First-principles data

Calculations on Mg2La3Cd (Amm2) with SCAN (remark: doubtful: it includes the strain energy of another functional's geometry) yield a formation energy of -0.15 eV/atom.
With DFT-HSE06, we obtain for the (100) surface of AcOCl (P4/nmm) (8.4 Å film) a theoretical band gap of 5.04 eV.
Calculations on the Ga_Sn defect in orthorhombic BaSnO3 (barium tin oxide) (Imma) (substituted fraction x = 1/6) with DFT-HSE06 yield a theoretical widest gap near the Fermi level of 2.300 eV and a theoretical gap between filled and empty levels of 0.000 eV. Measurements on undoped BaSnO3 (perovskite, Pm-3m) find a band gap of 3.1 eV.
Calculations on a (110)-oriented surface of orthorhombic GaLiK2As2 (Cmce) (14.4 Å thick film) with PBEsol+D3(BJ) yield an ionization potential of 3.40 eV.
With DFT-PBEsol, we obtain for a neutral Pd vacancy in PtPdCu6 (P4/mmm) (32-atom cell) a density of states within about 0.4 eV of the Fermi level of 0.409 states/eV per atom.
With DFT-r2SCAN, we obtain for the V_N⁰ defect (next to 3 Ga, 1 In and 2 Sc) in monoclinic ordered Sc0.25In0.25Ga0.5N (C2/m) (calculated in a cell of 32 atoms) a theoretical widest gap near the Fermi level of 1.247 eV and a theoretical gap between filled and empty levels of 0.000 eV.
Calculations on the Au_i⁰ defect in orthorhombic Ga2Ag3Au8 (Cmmm) (calculated in a cell of 26 atoms) with r²SCAN-L yield a density of states within about 0.4 eV of the Fermi level of 0.307 states/eV per atom.
Calculations on the In_Mg⁰ defect in orthorhombic InMgBr3 (Pnma) (calculated in a cell of 40 atoms) with DFT (LDA) (remark: doubtful) yield a net spin moment of the cell of 0.317 μB and a largest spin moment on one atom of 0.114 μB.
With r²SCAN+D3(BJ), we obtain for the (100) surface of RbNa2TaSe4 (I-42m) (3.8 Å film) an electron affinity of 3.19 eV.
Calculations on AlGa7C6 (Pm) with PBEsol+D3(BJ) (remark: doubtful) yield an electron effective mass of 0.22 m_e.
With DFT-r2SCAN, we obtain for tetragonal Pt4Si (P4/nmm) a formation energy of -0.48 eV/atom.
Calculations on a freestanding sheet of monoclinic SnHf3S8 (P2/m) (number of layers: 2) with HSE06+D3(BJ) yield an ionization potential of 7.18 eV.
Calculations on orthorhombic Hf2MgO5 (Cmcm) with r²SCAN-L (remark: doubtful: it includes the strain energy of another functional's geometry) yield a formation energy of -3.52 eV/atom.
With MACE-MPA-0 (machine-learned potential), we obtain for the Cu_Au defect in cubic ZnAuLaCa (F-43m) (substituted fraction x = 1/8) a substitution energy of 1.41 eV.
Calculations on a (0001) film of MgFe6Ge4 (about 13 Å thick (on the ordered crystal's own axes), with Pb for the outermost Ge) with DFT-HSE06 yield a magnetic moment of 1.41 μB/atom.
With DFT-HSE06, we obtain for rhombohedral HfYN2 (R-3m) a theoretical band gap of 0.00 eV.